{"compound": "rhombohedral lutetium oxyfluoride", "space_group": "No. 166", "method": "HSE06", "computed E_gap [eV]": 6.39}
{"compound": "trigonal MoB3P5", "space_group": "No. 156", "method": "r2SCAN", "computed E_gap [eV]": 0.69}
{"compound": "orthorhombic potassium difluorophosphate", "space_group": "No. 62", "method": "r2SCAN+rVV10", "computed E_gap [eV]": 6.28}
{"compound": "hexagonal AcRbS2", "space_group": "No. 186", "method": "HSE06", "computed E_gap [eV]": 3.90}